rev-vdW-DF2 predicts that an isolated Pd adatom on the bare TiN(100) surface (remark: the same calculation in r2SCAN+rVV10 missed its lab check on barriers; the program warned about an electronic state) has a lowest-barrier direction's hop activation energy of 0.228 eV.
r²SCAN gives interstitial F in PtAl2 (space group Fm-3m) (most stable site, F next to 2 Al and 1 Pt) a minimum F-Al distance of 1.81 Å, a minimum F-Pt distance of 2.32 Å and a F offset from the nearest ideal Al position of 1.49 Å.
r²SCAN+rVV10 gives layered Al-doped Pca2₁ HfO2, Al on 6.25% of cation sites filling adjacent cation planes ⊥ b in turn, with compensating vacancies on 1.56% of O sites (stress-free, Hf30Al2O63 cell) a mass density of 10.082 g/cm3 and an ω_eff of the polar phonons of 300 1/cm.
LAK on r²SCAN geometries predicts that an O atom (bonded to 2 Ga and 1 Zn; 3.28 Å from the defect) at an O vacancy holding one H (charge -1; as H on metal; the missing O was bonded to 2 Ga and 1 Zn; nearest metals Ga at 1.2 Å, Ga at 1.8 Å, Zn at 2.5 Å, Ga at 3.3 Å and Ga at 3.3 Å) in amorphous Ga-Zn mixed oxide with a molar Ga-to-Zn ratio of 5:1 (remark: such values missed their lab check; a learned potential made the glass; metals trap two of the electrons, and in HSE06 such forms are almost never as stable as charge +1) has a ¹⁷O QCC (C_Q) of 5.46 MHz.
ωB97M-V//ωB97X-D3(BJ) predicts that gas-phase elimination of atomic chlorine from InCl2(NH3)⁺ yielding InCl(NH3)⁺ (remark: not checked against measurements) has a fragmentation energy at 0 K of 3.50 eV.
B2GP-PLYP-D3(BJ)//ωB97X-D3(BJ) gives the gas-phase ion-pair formation e⁻ + benzotriazole → C6H4N3⁺ (SMILES c1ccc2c(c1)[N]N=N2) + H⁻ + e⁻ (remark: not checked against measurements; a ground state's spin is unsure) a thermodynamic threshold (T = 0 K) of 12.97 eV.
r²SCAN predicts that germanium at the gallium position (Ge_Ga) in β-Ga2O3 (tetrahedral Ga site, charge +1) has an off-center displacement of Ge of 0.01 Å.
transition-state theory on rev-vdW-DF2//r²SCAN+rVV10 (no better than guessing on published processes) predicts that the initial uptake of HfCl4 after the inhibitor acetic acid (100 Pa; a layer with a one-molecule gap in each cell wherever it stays) on bare W(110) surface versus an amorphous Si3N4 surface with 4.3 NH2 per nm² and 4.3 NH per nm² (precursor at 10 Pa) (remark: this method missed its lab check on sticking probabilities; first steps on ideal surfaces, not a film's selectivity; one patch of a glass that a learned potential made; the limits are for a further step that takes 1 s or no time; the slab has a lower form; this approach missed its lab check on selectivity; uptake on Si3N4 may be too high; uptake on W(110) may be too low) has a lower limit of log10 of the uptake-rate ratio W(110)/Si3N4 at 150 °C of -28.2, a lower limit of log10 of the uptake-rate ratio W(110)/Si3N4 at 250 °C of -26.3, a lower limit of log10 of the uptake-rate ratio W(110)/Si3N4 at 350 °C of -24.9, an upper limit of log10(R_W(110)/R_Si3N4) for uptake at 150 °C of -18.7, an upper limit of log10(R_W(110)/R_Si3N4) for uptake at 250 °C of -14.5 and an upper limit of log10(R_W(110)/R_Si3N4) for uptake at 350 °C of -12.4.
RPBE//r²SCAN+rVV10 gives the reaction SiH4(g) → SiH3* + H* (dissociative adsorption; SiH3 goes to the Ge atom and H to the Ga atom) at the two atoms of one dimer (bare Ge and bare Ga) on unpassivated, adsorbate-free Ge(001) surface, 2×1 (2.56 nm² cell) (remark: not checked against measurements) a reactant adsorption energy (negative if bound) of 0.12 eV and a reaction energy ΔE, separated reactants → product of -0.36 eV.
one-shot HSE06 on r²SCAN+rVV10 orbitals and geometries predicts that a freestanding (100)-oriented rutile TiO2 (P42/mnm) film 3 cation layers thick (bare) (remark: not checked against measurements; these methods wrongly put other TiO2 phases below rutile) has an E − E_bulk(rutile, P42/mnm) of 494.2 meV per cation.
rev-vdW-DF2 on r²SCAN+rVV10 geometries predicts that one Ar atom in Si36N22C28H54 model of a-SiCN:H at 39 at% H (remark: not checked against measurements; the glass is a bond-switching model; in some cells the top is approximate, as no saddle converged) has a gas permeation barrier, taken as the maximum insertion energy along the easiest path through the glass with respect to the free gas (median of 5 supercells) of 0.70 eV and a median E_a for diffusion (highest transition state on the easiest route through the glass vs. the most stable site, n = 5 cells) of 0.83 eV.
rev-vdW-DF2 predicts that CoCp(CO)2 adsorbed on Si-terminated CoSi2(111) precovered with 16.1 Si per nm² (1.49 nm² cell) has a Bader charge on the adsorbate (net) of -0.40 e, a ΔΦ (after minus before adsorption) of -0.72 eV and a largest harmonic frequency of the adsorbed species of 3160 1/cm.
r²SCAN with semicore states gives a Ga atom (bonded to 4 O at 1.80 to 1.95 Å) in reduced-density amorphous InGaZnO4 (ρ = 5.53 g cm⁻³) (defect-free, quenched sample 1) (remark: such values missed their lab check; a learned potential made the glass) a ⁷¹Ga QCC (C_Q) of 27.4 MHz.
ωB97M-V//PBE0-D3(BJ) gives the gas-phase reaction SbH2(iBu) → SbH3 + Me2C=CH2 (remark: not checked against measurements) a Δ‡H at 298 K (one step) of 250.7 kJ/mol, a one-step activation free energy at 298 K and 1 bar of 251 kJ/mol, a one-step activation free energy at 500 K and 1 bar of 250 kJ/mol and a one-step activation free energy at 700 K and 1 bar of 249 kJ/mol.
rev-vdW-DF2 predicts that adsorbed cyclic CH2CH2CH2CHCH on the Al3Sc(111) surface exposing both Al and Sc (remark: this method missed its lab check on binding energies) has a harmonic free energy of adsorption at 10 Pa and 200 °C of 0.48 eV, a harmonic free energy of adsorption at 10 Pa and 300 °C of 0.76 eV and a harmonic free energy of adsorption at 10 Pa and 400 °C of 1.03 eV.
rev-vdW-DF2 gives the reaction HCOOH* → HCO* + OH* on Ru(0001) precovered with 1.9 (EtCp) per nm² (1.59 nm² cell) (remark: this method missed its lab check on clean surfaces' barriers; an adsorbed state may be short-lived) a reverse E_a relative to isolated adsorbed products of 0.61 eV.